Calculations on RhTlF5 (C2/c) with r2SCAN yield a mean atomic volume of 17.1 Å³ per atom.
With r2SCAN, we obtain for MnMo5Ta6 (Immm) a mean atomic volume of 16.5 Å³ per atom.